Calculated properties

1. Sn4S5Te3 (space group Pm), neutral Sn vacancy (site 2 of 4), 24-atom cell, from the pure elements: r²SCAN+D3(BJ) defect formation enthalpy ΔH$_f$ 2.26 eV
2. Mg$_2$La$_3$Ga$_9$ (space group No. 12), neutral point defect La$_{Ga}$ (12-fold site), 28-atom supercell, elemental reference states: HSE06 (remark: doubtful: it includes the strain energy of another functional's geometry) defect formation enthalpy ΔH$_f$ 1.27 eV
3. YbBO$_3$ (space group No. 167), neutral point defect V$_{Yb}$, 40-atom supercell, elemental reference states: PET-OMat-S+D3(BJ) (machine-learned potential) defect formation enthalpy ΔH$_f$ 14.99 eV
4. Ca$_2$Pt$_2$Ge (space group No. 43), neutral point defect V$_{Pt}$, 30-atom supercell, elemental reference states: r²SCAN defect formation enthalpy ΔH$_f$ 2.16 eV
5. Y$_6$GaAs$_2$Se$_3$ (space group No. 12), neutral point defect Ga$_{i}$, 36-atom supercell, elemental reference states: r²SCAN+SOC (remark: doubtful: it includes the strain energy of another functional's geometry) defect formation enthalpy ΔH$_f$ 1.92 eV
6. Sr$_2$Pt$_4$CuAl$_3$ (space group No. 115), neutral point defect Al$_{Pt}$ (site 2 of 3), 30-atom supercell, elemental reference states: MS0 (remark: doubtful: it includes the strain energy of another functional's geometry) defect formation enthalpy ΔH$_f$ 1.67 eV
7. Pt3Cu4 (space group R3), neutral B interstitial, 28-atom cell, Pt-rich: mBEEF (remark: doubtful: it includes the strain energy of another functional's geometry) defect formation enthalpy ΔH$_f$ 0.23 eV
8. Mg$_2$RuCoSb$_2$ (space group No. 15), neutral point defect Ru$_{Sb}$, 24-atom supercell, elemental reference states: PET-OMat-S (machine-learned potential) defect formation enthalpy ΔH$_f$ 2.61 eV
9. NbCo$_4$Au (space group No. 216), neutral point defect Nb$_{Au}$, 24-atom supercell, elemental reference states: SevenNet-l3i5 (machine-learned potential) defect formation enthalpy ΔH$_f$ -0.64 eV
10. K$_3$Cu$_3$P$_2$ (space group No. 166), neutral point defect Cu$_{P}$, 32-atom supercell, elemental reference states: SevenNet-l3i5 (machine-learned potential) defect formation enthalpy ΔH$_f$ 2.38 eV
11. Ba2RuN2 (space group I4/mmm), neutral Ru vacancy, 25-atom cell, from the pure elements: vdW-DF-cx (remark: doubtful: it includes the strain energy of another functional's geometry) defect formation enthalpy ΔH$_f$ 1.79 eV
12. Pt$_5$TlAs (space group No. 123), neutral point defect Pt$_{As}$, 28-atom supercell, elemental reference states: PET-OMAD-S (machine-learned potential) defect formation enthalpy ΔH$_f$ 2.09 eV